formula  functional  result
second configuration of the Cu Σ5(210) GB with interstitial S at site 2  r²SCAN  segregation energy per point defect -0.832 eV; boundary energy γ 0.64 J m-2; excess volume per unit area 0.806 Å; specific GB resistivity γ 0.6145 fΩ m²
Se_Si at the a-Ti₀.₅₀Si₀.₅₀/Si contact (sample 14, plane 1, site 3, neighbours: 4 Ti, 2 Si)  PET-MAD (a learned potential, unrelaxed)  bulk-to-site segregation energy -1.45 eV
second structure of the Σ13(320) grain boundary in Mo  r²SCAN  boundary energy γ 2.18 J m-2; excess volume per unit area 0.244 Å; specific GB resistivity γ 0.6061 fΩ m²
B for Si in plane 3 (site 1, with 4 Si as neighbours) at a contact of amorphous Ti0.50Si0.50 on Si, sample 21  r²SCAN  volume change on adding the dopant -12.8 Å3; energy change remaining after removal of the dopant 0.0016 eV; size of the volume change retained after the dopant is taken out 0.25 Å3
sample 1 of the contact of amorphous Hf₀.₅₀Si₀.₅₀ on silicon with Si replaced by B at plane 3, site 1 (4 Si neighbours)  a tunnelling model on r2SCAN (VASP, relaxed, spin orbit: False)  log₁₀ of contact resistivity ρc in Ω-cm² -9.29
Ga_Si at the a-Ti₀.₃₃Si₀.₆₇/Si contact (sample 2, plane 1, site 3, neighbours: 2 Ti, 4 Si)  a tunnelling model on r2SCAN (VASP, relaxed)  log₁₀ of contact resistivity ρc in Ω-cm² -9.07
Li jump along Si(0)-Si(2+)-O in model A of the SiO₂/Si(001) interface (entry 12, Si-Si bond length 2.33 Å, Si-O-Si bond angle 138°) at an applied strain of +2.0%  PET-MAD (a learned potential)  net energy change on hopping 0.541 eV; migration energy barrier 0.762 eV
the insertion of GaF into H3Si-I  OrbMol (a learned potential, on PBE0 structures)  E(separated reactants) − E(complex) 18.24 kJ/mol; insertion barrier relative to separated reactants 109.03 kJ/mol; ΔE_rxn -44.98 kJ/mol